[MACE-MPA-0 (machine-learned potential)] NbNi₂ in I4/mmm: B0 = 187 GPa
[MACE-MPA-0 (machine-learned potential)] LaYPd2Ga2 in P-3m1: B0 = 71 GPa
[HSE06] ordered Rb₀.₅Na₀.₅Br in R3̄m: B0 = 16 GPa
[PBEsol] In₇P₃AsSb₃ in R3m: B0 = 52 GPa
[PBEsol] ZrTi₂Al₂ in P4/mbm: B0 = 116 GPa
[rev-vdW-DF2] AlPSiS in P3m1: B0 = 37 GPa
[PBEsol] CuAl₂AsSe₂ in I4̄m2: B0 = 73 GPa
[PBEsol] CdB₂GeO₆ in R3̄: B0 = 159 GPa